{"compound": "gas-phase reaction [BF3]2 → 2 BF3", "method": "r2SCAN-D4//PBE0-D3(BJ)", "remark": "not checked against measurements; the dimer is a loose pair", "dissociation enthalpy at 298 K [kJ/mol]": 6.5}